Simulation summary

When a surface Co atom (bonded to 9 Co, and to O and C of the adsorbate; level with the adsorbate-free surface's top heavy atom; one of 2 alike) beside reacted Mo(CO)6 (split into C5MoO5 (on Co) and CO (on Co)) on bare Co(0001) (coverage 1.19 per nm²) is calculated with r2SCAN+rVV10 (remark: other products may be lower), the lower end of the Co–Co bond-length range is 2.42 Å, the Co-Co bond length (max) is 2.53 Å, the r(Co_surf–O_ads) is 2.13 Å and the r(Co_surf–C_ads) is 2.30 Å.